Calculated properties

When CdRhDy4 (space group F-43m) is calculated with r2SCAN meta-GGA, the minimum dysprosium–rhodium bond distance d_min is 2.79 Å, the closest Cd–Cd contact distance is 3.07 Å and the minimum dysprosium–cadmium bond distance d_min is 3.25 Å.
When Ca2InCl5 (space group Cmcm) is calculated with r2SCAN+rVV10, the atomic volume is 28.5 Å³ per atom.
When MoGd3O7 (space group P212121) is calculated with HSE06 hybrid DFT, the calculated min. direct gap is 2.16 eV.
We ran r2SCAN meta-GGA on Ni2Mn (space group I41/amd) and found that its compression modulus is 174 GPa.
When La2NiIr2 (space group Immm) is calculated with r2SCAN meta-GGA, the La 5d projected DOS at the Fermi level (states/eV per La atom) is 0.35, the La 4f projected DOS at the Fermi level (states/eV per La atom) is 0.034, the Ni 3d projected DOS at the Fermi level (states/eV per Ni atom) is 0.53 and the Ir 5d projected DOS at the Fermi level (states/eV per Ir atom) is 0.24.
We ran r2SCAN meta-GGA on MgThSi2 (space group I41/amd) and found that its volume-normalised absorption cross-section of a small spherical particle in water over 400–700 nm is 14 μm²/μm³ and its volume-normalised absorption cross-section of a small spherical particle in water over 700–1350 nm is 5.0 μm²/μm³.
We ran r2SCAN meta-GGA on ordered Zr0.5Ti0.5IrSb (space group Pm) and found that its effective mass of electrons along the ab-plane normal is 0.56 m_e, its effective mass of electrons along the crystallographic b axis is 0.83 m_e and its electron effective mass along a is 0.84 m_e.
We ran r2SCAN meta-GGA on Ag15P4S16Cl3 (space group I-43d) and found that its minimum phosphorus–sulfur bond distance d_min is 2.03 Å, its minimum silver–sulfur bond distance d_min is 2.52 Å and its minimum silver–chlorine bond distance d_min is 2.64 Å.